{"formula": "YCo9Si2", "sg": "I41/amd", "xc": "DFT (r2SCAN)", "lattice parameter a [Å]": 9.534, "cell length c [Å]": 6.445}
{"formula": "CaCu2Ga3", "sg": "P6/mmm", "xc": "DFT (r2SCAN)", "lattice parameter a [Å]": 5.325, "cell length c [Å]": 4.043}